Formula; Symmetry; Theory; Mean Bader charge on magnesium atoms [e]; Mean Bader charge on nickel atoms [e]; Mean Bader charge on oxygen atoms [e]
Mg6NiO8; Fm-3m; r²SCAN+U; 1.75; 1.48; -1.50